First-principles data

| compound | symmetry | functional | remark | result |
|---|---|---|---|---|
| TlInBr3 | P21/c, #14 | r²SCAN+rVV10 | - | EFG tensor eigenvalue Vzz for Tl -7.24 ×10²¹ V/m²; EFG asymmetry parameter η at the Tl site 0.96; EFG tensor eigenvalue Vzz for In -12.5 ×10²¹ V/m²; EFG asymmetry parameter η at the In site 0.30; magnitude of the In quadrupole coupling constant 233 MHz; max. NQR freq. (In) 38.5 MHz |
| Ba2ZnGa5 | Cmcm, #63 | r²SCAN | - | Ba 5d projected DOS at the Fermi level (states/eV per Ba atom) 0.38; Zn 3d projected DOS at the Fermi level (states/eV per Zn atom) 0.005; Ga 4s projected DOS at the Fermi level (states/eV per Ga atom) 0.018; Ga 4p projected DOS at the Fermi level (states/eV per Ga atom) 0.20 |
| Y3Mg3Pt2Ag | P-62m, #189 | r²SCAN | - | Y 4d orbital occupancy per atom 2.2; centroid of the occupied Y 4d PDOS (EF = 0) -2.20 eV; Pt 5d orbital occupancy per atom 9.1; centroid of the occupied Pt 5d PDOS (EF = 0) -3.48 eV; Ag 4d orbital occupancy per atom 9.8; centroid of the occupied Ag 4d PDOS (EF = 0) -5.61 eV |
| BaSrCdSbP | Cmc21 | r²SCAN+rVV10 | - | formation energy -1.09 eV/atom |
| BaRhSn2Ge | I4mm, #107 | r²SCAN | metallic, and in good metals electrons carry most of the heat | B/G 2.18; longitudinal wave speed cL 3.92 km/s; shear wave velocity 2.09 km/s; average speed of sound 2.33 km/s; characteristic Debye temperature Θ 239 K; minimum lattice contribution to the thermal conductivity 0.53 W/mK |
| Pd3GeAs | Pmc21, #26 | r²SCAN | - | λ at the reflectance dip 450 nm; reflectivity at the dip 52 % |
| K3Dy2YO6 | C2/m, #12 | r²SCAN | - | O 2p orbital occupancy per atom 5.0; occupied O 2p band center relative to the valence band maximum -1.06 eV |
| La5Cu2Ag | I4/mcm, #140 | r²SCAN | - | La 5d orbital occupancy per atom 2.3; centroid of the occupied La 5d PDOS (EF = 0) -1.34 eV; La 4f orbital occupancy per atom 0.1; centroid of the occupied La 4f PDOS (EF = 0) -1.14 eV; Cu 3d orbital occupancy per atom 9.7; centroid of the occupied Cu 3d PDOS (EF = 0) -3.19 eV |
| SrZnF6 | P-1, #2 | r²SCAN | - | mean Sr Bader volume 16.4 Å³; mean Zn Bader volume 8.3 Å³; mean F Bader volume 13.3 Å³ |
| Ba6Ge2O | P21/c, #14 | r²SCAN shifted to the HSE06 gap | - | theoretical optical absorption onset relative to Eg 0.23 eV; optical absorption edge at 10 μm⁻¹ (direct transitions only) 1.09 eV; absorption coefficient at 589 nm from direct transitions 64 per μm; maximum theoretical PV efficiency for a 0.5-micrometer-thick absorber (direct absorption only) 7.1 % |
| Cd2GeSiP4 | I-4, #82 | r²SCAN | - | ab-plane hole mass 0.56 m0; m*h,∥c 0.31 m0 |
| C11H12O4 | Cc, #9 | r²SCAN+rVV10 | - | shortest H–O bond length 0.98 angstrom; shortest C–H bond length 1.08 angstrom; shortest C–O bond length 1.35 angstrom; dNN(C–C) 1.38 angstrom |
| MoCo2Ru | P4/mmm | r²SCAN | - | L* (CIELAB colour) 86; CIE a* -1; CIELAB b* 0.00; C* 1 |
| Ta4Ir | I4/m, #87 | r²SCAN | - | EFG tensor eigenvalue Vzz for Ta 11.4 ×10²¹ V/m²; EFG asymmetry parameter η at the Ta site 0.20; magnitude of the Ta quadrupole coupling constant 877 MHz; max. NQR freq. (Ta) 187 MHz |
| La5NSe4 | I4/mmm | r²SCAN+rVV10 | - | L* (CIELAB colour) 42; CIE a* 19; CIELAB b* -6; C* 19 |
| Ti3Ni4Ga | P4/mmm, #123 | r²SCAN | - | atomic volume 13.0 Å3/atom |